DFT results

Compound & Space group & Case & Theory & Remark & Defect formation enthalpy ΔH$_{f}$ [eV] \\
\hline
Bi$_{4}$RhLa$_{2}$ & No. 115 & neutral interstitial lanthanum, vs. pure elements, 28 atoms/cell & r2SCAN+D3(BJ) & - & -0.59 \\
SnY$_{2}$N & No. 166 & neutral nitrogen vacancy defect, vs. pure elements, 28 atoms/cell & PET-OMat-S (machine-learned potential) & - & 4.35 \\
Hf$_{4}$C$_{3}$S & No. 166 & neutral hafnium vacancy defect (3-fold site), vs. pure elements, 32 atoms/cell & MACE-MPA-0 (machine-learned potential) & - & 3.58 \\
Cu$_{4}$PdMn & No. 216 & neutral manganese antisite on the palladium site, vs. pure elements, 24 atoms/cell & PBEsol & - & 1.26 \\
Ti3TaC2 & R-3m & neutral C vacancy (next to 2 Ta and 4 Ti), 24-atom cell, from the pure elements & r2SCAN & - & 2.99 \\
Ge$_{6}$SSe$_{2}$Te$_{3}$ & No. 1 & neutral selenium antisite on the germanium site (next to 1 S, 4 Se and 1 Te), vs. pure elements, 24 atoms/cell & LDA & doubtful: it includes the strain energy of another functional's geometry & 1.28 \\
Ga$_{2}$Au$_{2}$Ba & No. 139 & neutral interstitial hydrogen, vs. pure elements, 25 atoms/cell & MS0 & doubtful: it includes the strain energy of another functional's geometry & -0.19 \\
InZn$_{3}$Au$_{4}$ & No. 123 & neutral zinc vacancy defect (site 2 of 3), vs. pure elements, 32 atoms/cell & PBEsol & - & 0.54 \\
SnPbLa$_{2}$O$_{6}$ & No. 146 & neutral lanthanum vacancy defect (site 2 of 2), vs. pure elements, 40 atoms/cell & HSE06 & doubtful: it includes the strain energy of another functional's geometry & 10.31 \\
La3Ir3Ga2 & P21/m & neutral Ir vacancy (8-fold site), 32-atom cell, from the pure elements & vdW-DF-C09 & doubtful: it includes the strain energy of another functional's geometry & 1.45 \\
ZnHgC$_{4}$N$_{4}$S$_{4}$ & No. 1 & neutral carbon antisite on the nitrogen site, vs. pure elements, 28 atoms/cell & HSE06 & doubtful: it includes the strain energy of another functional's geometry & 3.40 \\
ordered Sn$_{0.75}$Ge$_{0.25}$O$_{2}$ & No. 71 & neutral germanium antisite on the tin site (site 1 of 2), vs. pure elements, 24 atoms/cell & SevenNet-0+D3(BJ) (machine-learned potential) & - & 0.50 \\